Calculated properties

cubic RaSrCaMoO6 (No. 216) | r²SCAN | bandgap (r2SCAN, SOC not included): 2.49 eV
monoclinic strontium magnesium hydride (Sr2Mg3H10) (No. 12) | r²SCAN | bandgap (r2SCAN, SOC not included): 3.44 eV
orthorhombic lithium cadmium niobium oxide (LiCdNbO4) (No. 63) | r²SCAN | bandgap (r2SCAN, SOC not included): 4.04 eV
tetragonal CsCl2F (No. 123) | r²SCAN | bandgap (r2SCAN, SOC not included): 2.89 eV
rhombohedral NaZr2(AsO4)3 (No. 167) | r²SCAN | bandgap (r2SCAN, SOC not included): 4.73 eV
tetragonal lithium thallium sulfide (LiTlS2) (No. 122) | r²SCAN | bandgap (r2SCAN, SOC not included): 1.59 eV
monoclinic CuMg4Al9Si9O36 (No. 3) | r²SCAN | bandgap (r2SCAN, SOC not included): 2.61 eV
cubic MoSeBr (No. 216) | r²SCAN | bandgap (r2SCAN, SOC not included): 1.02 eV
monoclinic barium strontium tungsten nitride (Ba7Sr5W4N16) (No. 4) | r²SCAN | bandgap (r2SCAN, SOC not included): 2.56 eV
orthorhombic cesium titanium tin oxide (Cs2TiSnO4) (No. 59) | r²SCAN | bandgap (r2SCAN, SOC not included): 3.17 eV
triclinic C17H15BrO3S (No. 2) | r²SCAN | bandgap (r2SCAN, SOC not included): 3.44 eV
orthorhombic YP5O14 | r²SCAN | bandgap (r2SCAN, SOC not included): 6.49 eV
BaTeO4 (P21/c) | r²SCAN | bandgap (r2SCAN, SOC not included): 3.10 eV
trigonal cesium bismuth magnesium bromide (CsBiMgBr6) (No. 149) | r²SCAN | bandgap (r2SCAN, SOC not included): 3.95 eV
cubic potassium barium uranium oxide (K4BaU3O12) (No. 229) | r²SCAN | bandgap (r2SCAN, SOC not included): 2.24 eV
hexagonal magnesium oxide (MgO) (No. 194) | r²SCAN | bandgap (r2SCAN, SOC not included): 5.17 eV; vs experiment: MgO (NaCl type, Fm-3m): band gap 8.0 eV